Computed values

When the reaction Ru(acac)2(CO)2 → Ru(acac)2(CO)* + CO (Ru(acac)2(CO)2 = bis(acetylacetonato)dicarbonylruthenium) at a full inhibitor layer of bis(dimethylamino)dimethylsilane (bound by SiMe2(NMe2)2 + H* → SiC4H12N* + C2H7N; 2.1 per nm²) on amorphous SiO<sub>2</sub> surface with an OH density of 4.1 nm⁻² (1.45 nm² slab cell, gas phase at 10 Pa) is calculated with transition-state theory on HSE06-D3(BJ)//r2SCAN+rVV10 (remark: not checked against measurements; one patch of a glass that a learned potential made; the slab has a lower form; with estimated vibrations), the log10 of the first-order rate constant for reaction of the adsorbed species, in s⁻¹, at 250 °C is -11.2.
We ran HSE06-D3(BJ)//r2SCAN+rVV10 with a ωB97M-V cluster correction on the reaction Si-H* + ZrCl4 → Si-ZrCl3* + HCl (ligand exchange on a hydrogen-ended surface) on H-terminated Si(111) (one H per surface Si atom) (1.15 nm² surface cell) (remark: not checked against measurements) and found that its adsorption energy E<sub>ads</sub> of the reactant (negative = exothermic) is -0.54 eV, its E<sub>rxn</sub> (non-interacting reactants to non-interacting products) is 1.27 eV, its relative energy of the adsorbed product state before desorption (separated reactants = 0) is 1.11 eV and its desorption energy of the gaseous byproduct is 0.16 eV.
We ran DFT-PBEsol on the band of the antisymmetric C-H stretch of CH2 bonded to C and N (2 modes per cell) at the reacting site after the step Ge-H* + Hf(NEtMe)4 → Ge-Hf(NEtMe)3* + HNEtMe on H/Ge(100)-(2×1) at 1 ML coverage (one H on each dimerized Ge) (1.3 nm² supercell) (remark: not checked against measurements; the product may have lower forms) and found that its absolute IR intensity A per cell (E-field perpendicular to the surface) is 21 km/mol.
We ran r2SCAN with half a core hole on an O atom (neighbours Ga at 1.80 Å (which has 4 O), Zn at 1.99 Å (4 O), In at 2.17 Å (5 O)) in underdense amorphous InGaZnO<sub>4</sub> of density 5.53 g/cm³ (defect-free quenched configuration #4, spectral broadening 1 eV, measured ZnO peak used as the energy calibration standard) (remark: such values missed their lab check; a learned potential made the glass) and found that its onset energy of the oxygen K-edge NEXAFS spectrum at the 0.25 Mb level is 531.65 eV, its intensity-weighted mean energy of the O K-edge absorption (528–548 eV) is 538.90 eV, its oxygen K-edge absorption peak energy (1st of 3 peaks) is 534.2 eV, its energy of the 2nd of 3 maxima in the oxygen K-edge X-ray absorption spectrum is 535.9 eV and its O K-edge XANES peak position (peak 3 of 3) is 539.3 eV.